DFT results

With rev-vdW-DF2, we obtain for the reaction CH3CHCH* → CH2CHCH* + H* on Si-terminated tetragonal MoSi2(112) (remark: not checked against measurements) a reaction energy (each species adsorbed separately) of -0.37 eV.
With r2SCAN+rVV10//rev-vdW-DF2, we obtain for Ru(dmbd)(CO)3 adsorbed on Ru(0001) precovered with 0.6 dmbd per nm² (1.59 nm² cell, dmbd: 2,3-dimethylbutadiene) (remark: the same calculation in rev-vdW-DF2 missed its lab check on clean surfaces; a ligand is bound by another atom than usual) an adsorption energy (negative if bound) of -4.31 eV.
Calculations on a Ga atom (bonded to 4 O; 3.69 Å from the defect) at an O vacancy (charge 0; the missing O was bonded to 2 Ga and 1 Zn; nearest metals Ga at 1.6 Å, Ga at 1.6 Å, Zn at 2.4 Å, Zn at 3.2 Å and Zn at 3.6 Å) in amorphous 1:1:2 indium-gallium-zinc oxide with HSE06 on r2SCAN geometries (remark: such values missed their lab check; a learned potential made the glass) yield a quadrupole coupling C_Q of ⁷¹Ga of 12.2 MHz.
Calculations on the reaction H2O* + Cl* → HCl* + OH* on Si/Ti-terminated C54-TiSi2(131) (axes a < b < c) with RPBE//rev-vdW-DF2 (remark: freeing the products takes more than this barrier; a reactant or product has no intact minimum) yield an activation barrier from the separately adsorbed reactants of 1.31 eV.
Calculations on chlorine interstitial defect in amorphous In-Ga-Zn oxide of metal composition In:Ga:Zn = 10:1:1 (at a site where it rests at charge -1 as a chloride ion, with Cl bonded to In at 2.59 Å, In at 2.82 Å, In at 2.86 Å, In at 2.91 Å, Fermi level at the conduction band minimum, against ½Cl2) with DFT (r2SCAN) (remark: a learned potential made the glass; not checked against measurements; one site in one model) yield a formation energy (charge -1) of 0.28 eV.
Calculations on gaseous SiPh(OMe)3 (name: trimethoxy(phenyl)silane) with binary-encounter-Bethe (BEB) theory on Hartree-Fock orbitals with an ωB97M-V threshold (remark: not checked against measurements) yield a total electron-impact ionization cross section at 70 eV of 26.8 Å², a total electron-impact ionization cross section at 100 eV of 26.6 Å², a total electron-impact ionization cross section at 200 eV of 21.6 Å², a total electron-impact ionization cross section at 500 eV of 12.9 Å² and a total electron-impact ionization cross section at 1000 eV of 7.89 Å².
With ωB97M-V//PBE0-D3(BJ), we obtain for the gas-phase reaction InH2(OH) → InH + H2O (remark: not checked against measurements) a reaction enthalpy at 298 K of 43.5 kJ/mol, a Gibbs energy of reaction at 298 K and 1 bar of 8 kJ/mol, a Gibbs energy of reaction at 500 K and 1 bar of -16 kJ/mol and a Gibbs energy of reaction at 700 K and 1 bar of -39 kJ/mol.
Calculations on a Vac_Si-Cl_i pair in Si (overall spin moment 1 μB when the defect charge is +2, 0 μB when it is +1) with HISS (remark: may be a broken-symmetry spin state; such values missed their lab check) yield an emission width at 0 K (electron capture at charge +2) of 0.09 eV and an emission width at 0 K (hole capture at charge +1) of 0.07 eV.